- SnGeSe4 [P2/m], +2% uniaxial strain along [001], other dimensions held: DFT (LDA) strain energy 3.350 meV/atom, uniaxial stress (tension positive) 2.251 GPa
- La2CdSn [Amm2]: DFT-PBE V/N 32.5 Å^3/atom
- hcp thulium [#194], under uniaxial strain of -2% in the [11-20] direction: DFT-PBEsol N(E) within ~0.2 eV of E_F 8.675 states/eV per atom, ⟨v_F⟩ 0.443 10⁵ m/s, spin polarisation in the vicinity of the Fermi level -88.86 %, largest on-site spin moment 1.203 μB, uniaxial stress (tension positive) -0.627 GPa [observed: unstrained Tm (hexagonal, P63/mmc): ordered moment 7 μB (for Tm, neutron diffraction)]
- Ca2TiPbO6 [#38]: DFT-PBE V/N 14.5 Å^3/atom